r²SCAN run on Ni2YZn in Pmma finished: lattice constant a = 4.917 Å, lattice constant b = 3.930 Å, lattice constant c = 6.582 Å, density = 7.094 g/cm³, mean distance to the nearest neighbour = 2.507 Å, shortest distance between two atoms = 2.439 Å
DFT-LDA run on Ir2Pu in Fd-3m, Zr substitutional on Pu (ZrPu), 1 in 8 (remark: doubtful: it includes the strain energy of another functional's geometry) finished: substitution energy = -0.03 eV
DFT-LDA run on Ga3In3SeTe5 in Cm, free-standing 2D crystal, 1 layer (remark: doubtful) finished: electron affinity = 3.82 eV
optB88-vdW run on stannite Cu2CdGeSe4 in I-42m, Sn substituting for Cu, 1 in 8 (remark: doubtful: it includes the strain energy of another functional's geometry) finished: substitution energy = 0.73 eV
r²SCAN+rVV10 run on monoclinic lanthanum tantalate in P21/c finished: computed smallest direct gap = 4.015 eV
r²SCAN-L run on ordered Zr0.5Ti0.5Te2 in P2/m, Sc substitutional on Ti (ScTi), 1 in 4 finished: density of states within about 0.4 eV of the Fermi level = 0.302 states/eV per atom
SOGGA run on Pt3RhZn4 in P4/mmm, Mg substitutional on Zn (MgZn), 1 in 16 finished: substitution energy = -0.37 eV
mBEEF run on ordered W0.5Mo1.5N in P-4m2, neutral missing Mo atom (VMo) (site 3 of 3), 24-atom cell finished: density of states within about 0.4 eV of the Fermi level = 0.534 states/eV per atom
DFT-LDA run on PbSe2Sn(001) surface in Cmmm, 15.1 Å film finished: ionization potential = 4.26 eV
HSE run on AuIn2Yb(001) surface in Cmcm, 15.0 Å film (remark: doubtful) finished: density of states within about 0.2 eV of the Fermi level = 0.406 states/eV per atom
GGA-PBEsol run on 1T-tantalum disulfide finished: density of states within about 0.4 eV of the Fermi level = 0.466 states/eV per atom
GGA-PBEsol run on AtCsMnO6 in P312, neutral O self-interstitial (O_i), 27-atom cell (remark: doubtful: the cell isn't fully relaxed) finished: computed widest gap near the Fermi level = 0.598 eV, computed gap between filled and empty levels = 0.000 eV
r²SCAN+rVV10 run on Co3Ti in P63/mmc (remark: doubtful) finished: net magnetic moment = 0.73 μB per atom
r²SCAN+rVV10 run on Cs2PbSbH in P21/m, (010) surface, 13.9 Å film finished: ionization potential = 2.68 eV
r²SCAN+D4+SOC run on Ag2CaLi2P2(10-11) surface in R-3m, 10.9 Å film finished: electron affinity = 3.07 eV
r²SCAN run on CHfNbS in P-6m2, Ta substitutional on Nb (TaNb), 1 in 8 finished: lattice constant a = 3.351 Å, lattice constant c = 11.72 Å, mean distance from the doped site to its 3 nearest neighbours = 2.221 Å, change in volume per atom = -0.114 %
r²SCAN run on AlLuPt in Pnma finished: volume = 18.7 Å³ per atom
HSE run on KNb2O6Sr in Cmmm, S substitutional on O (SO) (site 2 of 2), 1 in 18 finished: density of states within about 0.4 eV of the Fermi level = 0.154 states/eV per atom
r²SCAN+SOC run on Al6PtRh5 in C2/m finished: density of states within about 0.4 eV of the Fermi level = 0.314 states/eV per atom
MACE-MPA-0 (machine-learned potential) run on Ga3AlBAs5 in Cm, (010) surface, 7.7 Å film finished: surface energy = 0.49 J/m²
MACE-MPA-0 (machine-learned potential) run on Fe4Pd2Pt3 in Fmm2 finished: elastic Debye temperature = 332.7 K
r²SCAN-L run on PtRh3 in Pm-3m, neutral N interstitial (N_i), 32-atom cell finished: density of states within about 0.4 eV of the Fermi level = 1.509 states/eV per atom
HSE run on Al3CoRu2(101) surface in P4/mmm, 5.6 Å film (remark: doubtful: the cells may be in different spin or electronic states, so their differences needn't come from the stated change) finished: density of states within about 0.2 eV of the Fermi level = 0.487 states/eV per atom
BEEF-vdW run on Pd7ZnSb2As2 in C2/m, In substituting for Zn, 1 in 4 finished: density of states within about 0.4 eV of the Fermi level = 0.425 states/eV per atom
HSE run on Ba12PSr3Te14 in Fmm2 finished: computed gap between filled and empty levels = 0.000 eV
r²SCAN run on CNiPtY2 in P4/mmm, neutral missing C atom (VC), 30-atom cell, from the pure elements finished: formation energy = 1.04 eV
GGA-PBEsol run on Ta3Pd in Cmmm finished: bulk modulus = 214 GPa
GAM run on MgPdY(10-10) surface in P-62m, 12.8 Å film finished: density of states within about 0.2 eV of the Fermi level = 0.923 states/eV per atom
r²SCAN+SOC run on B2Co3Lu in P6/mmm, Zr substitutional on Lu (ZrLu), 1 in 6 finished: density of states within about 0.4 eV of the Fermi level = 0.527 states/eV per atom
HSE run on LiMgN3SiSr in C2/m finished: formation energy = -1.06 eV per atom
PBEsol+SOC run on AlB2, (10-11) film, about 10 Å thick, with Mn for the outermost Al finished: computed band gap = 0.00 eV
r²SCAN run on W2Ti3V3Si8 in Pmm2, Zr substituting for W (next to 6 Si, 2 Ti and 4 W), 1 in 4 finished: lattice constant a = 3.088 Å, lattice constant b = 7.932 Å, lattice constant c = 9.331 Å, mean distance from the doped site to its 12 nearest neighbours = 2.836 Å, change in volume per atom = 1.716 %